[optB88-vdW//r²SCAN+rVV10] clean (110) surface of tungsten, reaction [C2H3O2]* + Ru(EtCp)2 → EtCp* + [C2H3O2]Ru(EtCp)* (Ru(EtCp)2 = bis(ethylcyclopentadienyl)ruthenium) at a full inhibitor layer of acetic acid (bound by AcOH → C2H3O2* + ½ H2; 7.4 per nm²), less one molecule per cell,, slab cell with a surface area of 1.48 nm² (remark: not checked against measurements; from a constrained structure, not a true saddle): energy of the transition state with respect to the separated reactants = 6.41 eV, surface reaction barrier starting from the adsorbed state = 6.95 eV
[ωB97M-V//r²SCAN+rVV10] OH-terminated amorphous SiO2 (4.1 OH nm⁻²), reaction AlMe2(OiPr) → AlC4H10O* + CH3* (AlMe2(OiPr) = isopropoxodimethylaluminium), slab cell with a surface area of 1.45 nm² (remark: r2SCAN+rVV10 missed its lab check on barriers; one patch of a glass that a learned potential made; the slab has a lower form): energy of the transition state with respect to the separated reactants = 1.81 eV
[r²SCAN+rVV10] clean (0001) surface of ruthenium, reaction Hf(NMe2)4 → C8H23HfN4* + H* (by C-H scission; Hf(NMe2)4 = tetrakis(dimethylamido)hafnium) at a full inhibitor layer of butylphosphonic acid (bound by BuPO3H2 → PC4H10O3* + ½ H2; 5.7 per nm²), less one molecule per cell,, slab cell with a surface area of 1.57 nm² (remark: not checked against measurements; from a constrained structure, not a true saddle; the reference layer relaxed to a lower form): energy of the transition state with respect to the separated reactants = 3.39 eV, surface reaction barrier starting from the adsorbed state = 4.03 eV, inhibitor-induced shift in transition-state energy (inhibited minus uninhibited surface, each at its best site) = 6.96 eV
[HSE06-D3(BJ)//r²SCAN+rVV10] OH-terminated amorphous Al2O3 (7.2 OH nm⁻²), reaction B2H6 → B2H6* (in which its B-H bond parts), slab cell with a surface area of 1.11 nm² (remark: r2SCAN+rVV10 missed its lab check on barriers; one patch of a glass that a learned potential made; the slab has a lower form): energy of the transition state with respect to the separated reactants = -0.10 eV